| crystal | symmetry | functional | result |
|---|---|---|---|
| NpSb (neptunium antimonide) | P4/mmm, #123 | r2SCAN+rVV10 | real permittivity ε′ at 633 nm 4.2; ε_2 at 633 nm 15 |
| CeHf7O16 | P1, #1 | r²SCAN | O 2p orbital occupancy per atom 4.9; normalized first moment of the occupied O 2p projected density of states about the VBM -2.34 eV |